With PBE+D3(BJ), we obtain for NiSbTe4 (P2/m) a formation energy of -0.11 eV per atom.

With r²SCAN, we obtain for CrTi4Sr5O15 (Cmmm) a largest spin moment on one atom of 2.080 μB.